Simulation summary

DFT (LDA) predicts that CdHgTe2 in R3m (remark: doubtful) has a near-Fermi-level density of states (DOS, window half-width ≈ 0.2 eV) of 0.068 states/eV per atom.